TASK run on H_i near the a-HfO₂/1L-WS₂ interface, 0.4 Å into the monolayer WS2 from interface 1, bonded to 1 O at charge +1, bonded to 1 Hf at charge -1 (remark: one site in one model; one charge is only metastable; the same calculation in HSE06 missed its lab check) finished: thermodynamic charge transition level ε(+1/0) relative to the valence band maximum of monolayer WS₂ = 3.84 eV